DFT results

According to PBEsol, Cu3AgZn2Sn2S8 in P1 has a polycrystalline shear wave velocity of 2.293 km/s and a Θ_D (elastic) of 281.9 K.